Computed values

1. [Y(C3H2O4)2(H2O)5]⁻ in aqueous solution, square antiprismatic, singlet, ligand bound by 3 carboxyl O; ligand, in any protonation state: malonate: B3LYP-D4/C-PCM with no outer waters minimum Y–O_carboxyl bond distance 2.294 Å, largest distance from Y to a coordinated carboxyl O atom 2.330 Å, distance from Y to the nearest coordinated water oxygen 2.407 Å, length of the longest yttrium–water bond 2.469 Å